Calculated properties

silanol-terminated SiO2 (α-cristobalite, (101) face) with 4.9 single ≡Si–OH sites per nm², surface O atom (bonded to H and Si, and to Hf of the adsorbate; level with the adsorbate-free surface's top heavy atom) beside the adsorbed product of the step O-HfCl3* + MeNH2 → O-HfCl2(NHMe)* + HCl (earlier: HfCl4 binds at O-H and loses Cl as HCl), θ = 0.61 nm⁻² / r2SCAN on r2SCAN+rVV10 geometries (remark: the product may have lower forms) / Q_Bader of O (ground state): -1.45 e / net Bader charge of the core-ionized oxygen atom, core-hole charge included: -1.04 e